Calculated properties

BAs in F-43m, intrinsic stacking fault on (111), under 3% tensile strain along the plane's normal, counting the work against that constant stress by PBEsol on r2SCAN geometries => fault-induced potential step ΔV (electron potential energy), crossing towards the cation face -0.038 eV
SiC in No. 216, twin lamella with a thickness of 3d (d = interplanar spacing) on (111), both boundaries taken together by LDA on r2SCAN geometries => fault-induced potential step ΔV (electron potential energy), crossing towards the cation face 0.243 eV
ZnO in No. 186, intrinsic I_1 fault on the (0001) plane, ε_⊥ = −3% (tension positive), energies as enthalpies at the resulting constant normal stress by HSE06 on r2SCAN geometries => fault-induced potential step ΔV (electron potential energy), crossing towards the cation face -0.128 eV
CdS in No. 216, twin lamella with a thickness of 3d (d = interplanar spacing) on (111), both boundaries taken together by PBEsol on r2SCAN geometries => fault-induced potential step ΔV (electron potential energy), crossing towards the cation face 0.066 eV
BeSe in No. 216, coherent (111) twin boundary, twinned by rotation, polarity preserved by LDA on r2SCAN geometries => fault-induced potential step ΔV (electron potential energy), crossing towards the cation face -0.011 eV
ZnS in F-43m, intrinsic stacking fault on (111) by LDA on r2SCAN geometries => fault-induced potential step ΔV (electron potential energy), crossing towards the cation face 0.007 eV
GaP in F-43m, coherent twin boundary on (111), a rotation twin, under 3% tensile strain along the plane's normal, counting the work against that constant stress by PBEsol on r2SCAN geometries => fault-induced potential step ΔV (electron potential energy), crossing towards the cation face -0.005 eV
InP in F-43m, coherent twin boundary on (111), a rotation twin, under 2% compressive biaxial strain in the plane by PBEsol on r2SCAN geometries => fault-induced potential step ΔV (electron potential energy), crossing towards the cation face 0.004 eV